First-principles data

| Formula | Space group | Functional | net magnetic moment μ [μB/atom] |
|---|---|---|---|
| Ce3Mo2N6 | I4/mmm | r2SCAN | 0.00 |